Simulation summary

LDA gives Al4 B3 N6 P1 (R3m) (remark: doubtful: the gap is so narrow that the bands may be crossed or inverted) a calculated band gap E_g of 0.11 eV. HSE06+D3 predicts that C14H12N2Se4 (P-1) (under 2 GPa) has a calculated band gap E_g of 1.14 eV. MGGAC predicts that O1 Sr2 Te1 (P4/nmm) (under 4 GPa) has a calculated band gap E_g of 2.55 eV. HSE predicts that AgZnNbO4 (I-4) (-1.5% biaxial strain in the (001) plane) has a calculated band gap E_g of 3.74 eV. GGA-PBEsol gives Co1 Ru4 V5 (P4/mmm) (-1.5% (001) biaxial strain) a calculated band gap E_g of 0.00 eV. HSE gives As2 Cu1 Ir1 La2 O2 (P-4m2) a calculated band gap E_g of 0.00 eV. revM11 gives Cd2 Hg2 Mg1 Se5 (I-4m2) (biaxially strained by +1.6% in the (001) plane, cell otherwise fixed) (remark: doubtful: the k-mesh, or the interpolation on it, may be too coarse) a calculated band gap E_g of 6.02 eV. LDA gives S6 Ti2 W1 (P-31m) a calculated band gap E_g of 0.00 eV.